Calculated properties

1. the gas-phase ligand exchange Ti(CH3)Cl3 + Al(C2H5)3 → Ti(C2H5)Cl3 + Al(C2H5)2(CH3): ωB97X-D3(BJ) d(Ti-C) for the reacting bond of reactant 1 2.01 Å, Mayer's bond order for the reacting titanium-carbon bond in the first-listed reactant 1.20, Hirshfeld atomic charge on titanium in reactant 1 0.45 e, bond distance d(Al–C) (reactant 2, reacting bond) 1.96 Å, Mayer bond order of the reacting Al-C bond in the second reactant 1.03, aluminum partial charge in reactant 2 (Hirshfeld scheme) 0.57 e
2. gaseous Ti(CF3)4⁻, doublet, anion of: tetrakis(trifluoromethyl)titanium: ωB97X-D3(BJ) distance between the central Ti atom and a coordinating C atom 2.190 Å, smallest ∠(C–Ti–C) 103 °, maximum C–Ti–C valence angle 112 °